DFT results

formula & symmetry & system & measured & functional & remark & result \\
\hline
CaCu5-type ThIr$_5$ & - & (10-10) slab & - & r2SCAN+rVV10 & - & E$_{surf}$ 2.39 J/m^2 \\
rhombohedral Hf$_4$Hg$_4$C$_3$ & No. 166 & - & - & DFT-r2SCAN & - & ρ$_{calc}$ 13.79 g cm⁻³; energy above the lowest-energy combination of other phases 15 meV per atom; cohesive energy of the solid 5.22 eV per atom; total DOS at the Fermi energy 0.32 per eV per atom \\
Ga-doped Ge (10^20.3 cm⁻³) grown at 550 °C & - & - & - & VASP (PBEsol with hybrid band edges) & - & base-10 logarithm of the hole concentration per cm³ 20.30 \\
hexagonal Cu$_2$TiSn & No. 194 & - & - & DFT-r2SCAN & - & ρ$_{calc}$ 7.83 g cm⁻³; energy above the lowest-energy combination of other phases 68 meV per atom; cohesive energy of the solid 4.03 eV per atom; total DOS at the Fermi energy 0.31 per eV per atom \\
monoclinic YBiO$_4$ & No. 15 & - & - & r2SCAN+rVV10 & - & atomic volume 12.9 A^3/atom \\
Li2Be3S4 & P-4m2 & - & - & evGW0 from PBE & - & evGW0 direct band gap 4.70 eV \\
TlF & P4/nmm & - & - & DFT-HSE06 & - & calculated minimum direct energy gap 3.85 eV \\
rock-salt SrO & Fm-3m & - & band gap 6.0 eV (NaCl type, approximate) & DFT (LDA) & - & calculated VBM–CBM gap 3.12 eV \\
tetragonal Cs$_2$SnF$_4$ & No. 107 & (101) slab & - & r2SCAN+rVV10 & perhaps lowered by a distortion & E$_{surf}$ 0.22 J/m^2 \\
monoclinic BaPoO$_3$ & No. 11 & - & - & DFT-HSE06 & - & calculated minimum direct energy gap 2.38 eV \\
orthorhombic Cd$_2$BeTe$_3$ & No. 44 & - & - & DFT-HSE06 & - & calculated minimum direct energy gap 2.06 eV \\
La2C2Te & C2/c & - & - & r2SCAN+rVV10 & - & total magnetic moment per atom 0.00 μB/atom \\
RbPd5 & P6/mmm & (10-10) surface, another cut & - & DFT-PBE & - & E$_{surf}$ 0.81 J/m^2 \\
cubic LiRuGa$_2$ & No. 225 & - & - & DFT-r2SCAN & - & ρ$_{calc}$ 7.61 g cm⁻³; energy above the lowest-energy combination of other phases 50 meV per atom; cohesive energy of the solid 3.74 eV per atom; total DOS at the Fermi energy 0.39 per eV per atom \\
cubic ZnIr$_2$S$_4$ & No. 227 & - & - & DFT-r2SCAN & - & atomic volume 17.8 A^3/atom \\
GaAl3As4 & P3m1 & - & Ga0.25Al0.75As (alloy, F-43m): band gap 2.0 eV (300 K, indirect, Schottky barrier photoresponse) & HSE06+D3 & - & calculated VBM–CBM gap 2.06 eV \\